We ran DFT (r2SCAN) on Co4Si3 (P21, no. 4) and found that its calculated E_gap is 0.0 eV.

We ran DFT (r2SCAN) on CaF6Si (R-3, no. 148) and found that its calculated E_gap is 8.7 eV.

We ran hybrid DFT (HSE06) on corundum-type Ti2O3 (R-3c) and found that its calculated E_gap is 0.4 eV. Experimentally, Ti2O3 (R-3c) has a band gap of 0.1 eV (α, approximate value).

When chalcopyrite InAlAs2 (I-42d) is calculated with DFT (r2SCAN), the calculated E_gap is 1.3 eV.